B17AsN18 [P3m1] by HSE06+D3 -> magnetic moment per atom 0.00 μB/atom
RuP3O9 [No. 2] by DFT-r2SCAN -> magnetic moment per atom 0.00 μB/atom